vdW-DF3-opt2 predicts that Zr2MoGe2 (space group P4/mbm, #127) (remark: doubtful: it includes the strain energy of another functional's geometry) has a formation energy of -0.71 eV/atom. MACE-MPA-0 (machine-learned potential) gives MoCo8 (space group I4/mmm) a formation energy of 0.06 eV/atom. DFT (PBEsol) gives ordered Ba0.5Sr0.5CuO2 (space group P-1, #2) a formation energy of -1.77 eV/atom. MS1 predicts that TaIr3 (space group R-3m, #166) (remark: doubtful: it includes the strain energy of another functional's geometry) has a formation energy of -0.70 eV/atom. HSE06 hybrid DFT predicts that CoTi2Ge2 (space group P4/mbm) (remark: doubtful: it includes the strain energy of another functional's geometry) has a formation energy of -0.46 eV/atom. MACE-MPA-0 (machine-learned potential) gives Th2NBiO (space group I-4m2) a formation energy of -2.20 eV/atom. r2SCAN meta-GGA gives Ni2CuAuTe8 (space group C2/m) a formation energy of -0.12 eV/atom. SCAN predicts that MgCd4Se2Te3 (space group R3m) (remark: doubtful: it includes the strain energy of another functional's geometry) has a formation energy of -0.65 eV/atom. r2SCAN meta-GGA gives VNi12Sb3 (space group P4/mmm, #123) a formation energy of -0.11 eV/atom. HSE06 hybrid DFT gives ordered Hf0.5Ti0.5WO4 (space group Immm, #71) (remark: doubtful: it includes the strain energy of another functional's geometry) a formation energy of -2.59 eV/atom. r²SCAN+SOC gives TaPt2 (space group I4/mmm, #139) (remark: doubtful: it includes the strain energy of another functional's geometry) a formation energy of -0.79 eV/atom. HSE06 hybrid DFT gives BaRuO4 (space group I41/a) (remark: not the ground state; doubtful: it includes the strain energy of another functional's geometry) a formation energy of -1.66 eV/atom. DFT-LDA predicts that Zr2Ni2In (space group Cmmm, #65) (remark: doubtful: it includes the strain energy of another functional's geometry) has a formation energy of -0.52 eV/atom. r2SCAN meta-GGA predicts that Fe5Co7 (space group P3m1, #156) (remark: doubtful: it includes the strain energy of another functional's geometry) has a formation energy of 0.17 eV/atom. DFT-LDA gives Y4CTe2 (space group C2/m, #12) (remark: doubtful: it includes the strain energy of another functional's geometry) a formation energy of -0.98 eV/atom. DFT (PBEsol) predicts that Hf2PdS6 (space group P-1, #2) has a formation energy of -1.07 eV/atom.